First-principles data

HSE06 hybrid DFT predicts that an O vacancy near the interface of amorphous La2O3 on amorphous SiO2 (0.5 Å into the amorphous La2O3 from interface 1, total charge +2, reaction: H in the O vacancy + H on a nearby anion → the vacancy + H2) (remark: one path at one site in one model; the end is hardly a minimum; not checked against measurements) has an energy of the final state relative to the initial state of 3.64 eV.

HISS gives a near-interface Ge dangling bond with three Ge back-bonds at GeO$_{2}$/Ge(001) (1.5 Å into the Ge from interface 2, total charge 0, reaction: Ge• + HF → Ge-F + H) (remark: one path at one site in one model; the released atom ends up bonded, not free; the reactants have a lower arrangement; not checked against measurements) an energy of the final state relative to the initial state of 0.50 eV.

RPBE gives a Si dangling bond (backed by three Si) near the interface of HfO2/SiO2 on Si(001) (0.6 Å into the Si from interface 4, the lower (001) face of Si against SiO2, total charge 0, reaction: Si• + H2 → Si-H + H) (remark: one path at one site in one model; the released atom ends up bonded, not free; an end point may not be fully relaxed; the path dips below its end; the same calculation in HSE06 missed its lab check) an energy of the final state relative to the initial state of 0.32 eV.

RPBE gives a regular Zn-O bond near the interface of amorphous Al2O3 on amorphous InGa3Zn2O8 (0.5 Å into the amorphous InGa3Zn2O8 from interface 2, total charge 0, reaction: among the atoms of Zn-O + H2O, a step that breaks O-Al, Al-O and O-H and forms In-O, O-Al and O-H) (remark: one path at one site in one model; not checked against measurements) an energy of the final state relative to the initial state of 0.18 eV.

HISS gives a near-interface O vacancy in a-SiO$_{2}$/β-Ga$_{2}$O$_{3}$(-201) (1.0 Å into the β-Ga2O3 from interface 1, total charge 0, reaction: the O vacancy + H2 → 2 H on its cations) (remark: one path at one site in one model; a lower spin state wasn't relaxed; not checked against measurements) an energy of the final state relative to the initial state of -4.34 eV.

HISS gives a regular Al-O bond near the interface of amorphous Al2O3 on amorphous SiO2 (0.6 Å into the amorphous Al2O3 from interface 1, total charge 0, reaction: Al-O + H2O → Al-OH + H-O) (remark: one path at one site in one model; the bonds that change differ from those named; an end point may not be fully relaxed; the path dips below its end; not checked against measurements) an energy of the final state relative to the initial state of 0.93 eV.

HISS predicts that a C dangling bond (backed by three Si) near the interface of Al2O3 on 4H-SiC(0001) (0.9 Å into the 4H-SiC from interface 2, the C face, (000-1), of 4H-SiC against Al2O3, total charge +1, reaction: among the atoms of C-H + H in a bond of the channel, a step that breaks C-Si, C-H and Al-H and forms C-H and C-Al) (remark: one path at one site in one model; the reactants have a lower arrangement; the products have a lower arrangement; the same calculation in HSE06 missed its lab check) has an energy of the final state relative to the initial state of 1.14 eV.

RPBE predicts that a near-interface Si dangling bond with three Si back-bonds at Al$_{2}$O$_{3}$/Si(001) (0.5 Å into the Si from interface 2, the lower (001) face of Si against Al2O3, total charge 0, reaction: Si• + HF → Si-F + H) (remark: one path at one site in one model; the released atom ends up bonded, not free; an end point may not be fully relaxed; the path dips below its end; the products have a lower arrangement; not checked against measurements) has an energy of the final state relative to the initial state of -0.30 eV.

HSE06 hybrid DFT gives a regular Al-O bond near the interface of Al2O3 on GaN(0001) (1.6 Å into the amorphous Al2O3 from interface 1, the Ga face, (0001), of GaN against Al2O3, total charge 0, reaction: among the atoms of Al-O + H2, a step that breaks Ga-O, O-Al and H-H and forms Ga-H and O-H) (remark: one path at one site in one model; not checked against measurements) an energy of the final state relative to the initial state of 0.39 eV.

HISS predicts that oxygen vacancy near the Al$_{2}$O$_{3}$/Al$_{0.25}$Ga$_{0.75}$N(0001) interface (1.1 Å into the amorphous Al2O3 from interface 1, the Ga face, (0001), of Al0.25Ga0.75N against Al2O3, total charge +1, reaction: H in the O vacancy → the vacancy + H on a nearby anion) (remark: one path at one site in one model; the products have a lower arrangement; not checked against measurements) has an energy of the final state relative to the initial state of 2.44 eV.

r2SCAN meta-GGA predicts that near-interface regular Ga–O bond, a-HfO$_{2}$ on a-InGaZnO$_{4}$ (1.4 Å into the amorphous InGaZnO4 from interface 1, total charge 0, reaction: among the atoms of Ga-O + HF, a step that breaks Ga-O, In-O, In-O, In-O, In-F, In-O, In-O, Zn-O, Zn-O, O-Hf, O-Hf and Hf-O and forms Ga-F, Ga-O, Ga-O, Ga-O, In-O, In-O, In-O, In-O, Zn-O, O-Hf, Hf-O, Hf-O and Hf-H) (remark: one path at one site in one model; may include a change elsewhere in the stack; not checked against measurements) has an energy of the final state relative to the initial state of 1.16 eV.

HSE06 hybrid DFT predicts that trivalent Si center back-bonded to two Si atoms and one O atom near the Si(001)/HfO$_{2}$ interface (0.4 Å into the Si from interface 1, the upper (001) face of Si against HfO2, total charge +1, reaction: among the atoms of Si-H + H in a bond of the channel, a step that breaks Si-H, Si-O and Si-H and forms Si-Si, Si-H, O-H and Hf-O) (remark: one path at one site in one model; not checked against measurements) has an energy of the final state relative to the initial state of 0.79 eV.